First-principles data

r2SCAN gives Ni4CoFe2 [I4/mmm] a lattice constant a of 2.470 Å, a lattice constant c of 25.08 Å, a density of 8.801 g/cm³, a mean distance to the nearest neighbour of 2.463 Å and a shortest distance between two atoms of 2.447 Å.